amorphous Ga-Zn mixed oxide with a molar Ga-to-Zn ratio of 2:1, O atom (bonded to 2 Ga and 1 Zn at 1.81 to 2.07 Å), quenched, defect-free, sample ID 4 by r²SCAN with semicore states (remark: such values missed their lab check; a learned potential made the glass) => NQCC C_Q for ¹⁷O 5.35 MHz
amorphous In-Ga-Zn-O (In:Ga:Zn = 1:4:1), O atom (bonded to 2 Ga; 3.53 Å from the defect) at interstitial H (charge -1; as a hydroxyl; nearest metals Ga at 2.4 Å, In at 2.7 Å, Ga at 3.0 Å, Ga at 3.3 Å and Ga at 3.4 Å) by DFT-r2SCAN (remark: such values missed their lab check; a learned potential made the glass; metals trap two of the electrons, and in HSE06 such forms are almost never as stable as charge +1; includes a lasting rearrangement of the glass) => NQCC C_Q for ¹⁷O -5.32 MHz, asymmetry parameter of the nuclear quadrupole interaction 0.61
amorphous In-Ga-Zn oxide (In:Ga:Zn = 1:3:6), O atom (bonded to 2 In and 2 Zn; 2.72 Å from the defect) (the higher in coupling of 2 such) at an O vacancy holding two H (charge 0; as two H on metals; the missing O was bonded to 3 In and 1 Zn; nearest metals Zn at 2.3 Å, In at 2.3 Å, In at 2.4 Å, In at 2.5 Å and In at 3.0 Å) by HSE06 on r²SCAN geometries (remark: such values missed their lab check; a learned potential made the glass) => NQCC C_Q for ¹⁷O 3.55 MHz
amorphous In-Ga-Zn-O (In:Ga:Zn = 5:1:6), O atom (bonded to 2 In and 1 Zn; 3.39 Å from the defect) at interstitial H (charge -1; as a hydroxyl; nearest metals Zn at 2.3 Å, Zn at 2.6 Å, In at 2.7 Å, In at 2.9 Å and In at 2.9 Å) by LAK on r²SCAN geometries (remark: such values missed their lab check; a learned potential made the glass; it may ionize in a larger cell; metals trap two of the electrons, and in HSE06 such forms are almost never as stable as charge +1; includes a lasting rearrangement of the glass) => NQCC C_Q for ¹⁷O 5.26 MHz
non-crystalline Ga2O3, O atom (bonded to 3 Ga; 2.49 Å from the defect) at interstitial H (charge -1; as a hydroxyl; nearest metals Ga at 2.3 Å, Ga at 2.5 Å, Ga at 2.7 Å, Ga at 2.8 Å and Ga at 3.0 Å) by HSE06 on r²SCAN geometries (remark: such values missed their lab check; a learned potential made the glass; metals trap two of the electrons; includes a lasting rearrangement of the glass) => NQCC C_Q for ¹⁷O 4.30 MHz
amorphous In-Ga-Zn-O (In:Ga:Zn = 2:3:1), O atom (neighbours Ga at 1.88 Å (which has 4 O), In at 2.05 Å (5 O), In at 2.36 Å (7 O), In at 2.44 Å (6 O); 2.31 Å from the defect) at an O vacancy (charge +2; the missing O was bonded to 3 In and 1 Ga; nearest metals In at 2.4 Å, In at 2.4 Å, In at 2.5 Å, Ga at 2.6 Å and Ga at 2.6 Å) by LAK on r²SCAN geometries (remark: such values missed their lab check; a learned potential made the glass; includes a lasting rearrangement of the glass) => NQCC C_Q for ¹⁷O -2.15 MHz, asymmetry parameter of the nuclear quadrupole interaction 0.80
amorphous In-Ga-Zn oxide (In:Ga:Zn = 3:2:1), O atom (bonded to 3 In and 1 Ga; 2.99 Å from the defect) (the higher in coupling of 2 such) at an O vacancy (charge 0; the missing O was bonded to 3 In and 1 Ga; nearest metals In at 1.9 Å, In at 2.1 Å, In at 2.4 Å, Ga at 2.4 Å and Ga at 3.7 Å) by HSE06 on r²SCAN geometries (remark: such values missed their lab check; a learned potential made the glass; it may ionize in a larger cell) => NQCC C_Q for ¹⁷O 2.76 MHz
amorphous Ga-Zn mixed oxide with a molar Ga-to-Zn ratio of 5:1, O atom (bonded to 3 Ga at 1.86 to 1.94 Å), quenched, defect-free, sample ID 3 by r²SCAN with semicore states (remark: such values missed their lab check; a learned potential made the glass; the sign means little, as η is near 1) => NQCC C_Q for ¹⁷O -5.13 MHz